DFT results

At the rev-vdW-DF2 level, CH2CH2I adsorbed on Ir(111) precovered with 11.6 F per nm² (1.03 nm² cell) shows a nearest-neighbour C_ads–Ir_surf distance of 2.12 Å, a nearest-neighbour I_ads–Ir_surf distance of 2.68 Å, a longest carbon-hydrogen bond length in the adsorbate of 1.11 Å, a C–C bond distance in the adsorbate of 1.49 Å and a d_C–I of the adsorbed species of 2.25 Å.